Task: estimate the PW91 result for AgAuCdMg2Zn (space group P-6m2, hexagonal) (superlattice with a 1 + 1 repeat).
Answer: density of states within about 0.4 eV of the Fermi level 0.274 states/eV per atom

Q: What does PBE+D3(BJ) give for a two-dimensional (2D) nanosheet of Ga2SSe (bilayer, parallel stacking, S over Se) (remark: doubtful)?
A: The ionization energy is 5.5 eV.

Task: estimate the DFT-PBE result for CdMg2S4Zn (space group C2/m, monoclinic) (remark: doubtful: it includes the strain energy of another functional's geometry).
Answer: formation energy -1.0 eV/atom

Q: What does SevenNet-l3i5+D3(BJ) (machine-learned potential) give for ScGaInN3 (space group Pc) (2 + 2 superlattice)?
A: The bulk modulus is 149 GPa.

Task: estimate the DFT-PBEsol result for a two-dimensional (2D) nanosheet of STaTe (180°-twisted bilayer, S-on-S stacking).
Answer: density of states within about 0.2 eV of the Fermi level 0.737 states/eV per atom

Q: What does PET-OMat-S (machine-learned potential) give for C2SiW (space group P63mc, hexagonal)?
A: The formation energy is 0.3 eV/atom.

Task: estimate the DFT-r2SCAN result for HfO4W (space group P21, monoclinic) (remark: doubtful: it includes the strain energy of another functional's geometry).
Answer: formation energy -2.8 eV/atom

Task: estimate the DFT (LDA) result for As2I2SSe (space group Pmn21, orthorhombic).
Answer: mean electron effective mass 0.22 m_e

Q: What does MACE-MPA-0 (machine-learned potential) give for AsNb2P3Ta2 (space group Cm, monoclinic) (superlattice with a 1 + 1 repeat)?
A: The volume is 16 Å³/atom.

Task: estimate the PBE+D3 result for a two-dimensional (2D) nanosheet of gallium monotelluride (GaTe) (bilayer, 180° twist, Te on top of Ga).
Answer: ionization energy 4.9 eV

Task: estimate the DFT-PBE result for Fe4Co2AgAu (space group Pmmm) (2 + 2 superlattice).
Answer: volume 13 Å³/atom

Q: What does DFT-PBE give for AlAsInSb (space group Pmm2, orthorhombic)?
A: The lattice constant a is 4.351 Å, the lattice constant b is 4.400 Å, the lattice constant c is 6.195 Å, the density is 4.738 g/cm³, the mean distance to the nearest neighbour is 2.617 Å and the mean distance from Sb to its 4 nearest neighbours is 2.747 Å.